DFT results

compound & space group & case & functional & theoretical band gap E$_g$ [eV] & experiment \\
\hline
FrLuS$_2$ & P6$_3$/mmc & - & HLE16 & 3.44 & - \\
AlSb & P42/mnm & - & RS-DDH & 1.23 & AlSb (sphalerite, F-43m): band gap = 1.58 eV (300 K, indirect) \\
Ba2SrPbSe4 & P2/m & +2.25% biaxial strain in the (001) plane & B3PW91 & 3.24 & - \\
InGaSSe$_2$ & Cc & under biaxial strain of -1.5% in the (010) plane & HISS & 2.53 & - \\
Ba$_2$Sb & I4/mmm & under uniaxial strain of -1.5% in the [110] direction, other dimensions fixed & HSE06 & 0.00 & - \\
ordered Si$_{0.5}$Ge$_{0.5}$ & P$\bar{3}$m1 & under biaxial strain of +0.75% in the (0001) plane & r2SCAN & 0.30 & Si0.5Ge0.5 (alloy, amorphous): optical gap = 1.43 eV (film, hydrogenated a-Si,Ge:H, about 50 at.% Ge, magnetron sputtered, Tauc plot) \\
BeZnSe$_2$ & I$\bar{4}$2d & same cell size and shape as BeCdSe$_2$ & HSE06 & 2.89 & - \\
Li2SnGeSe3S & Cm & - & r2SCAN & 1.82 & - \\